DFT results

Q: What does DFT-r2SCAN give for platinum dialuminide (Fm-3m) (C1 structure, uniaxially strained normal to (110) with the lateral cell frozen)?
A: The distance between the Pt-Al neighbours that the load stretches most (at 15% tensile strain) is 2.783 Å.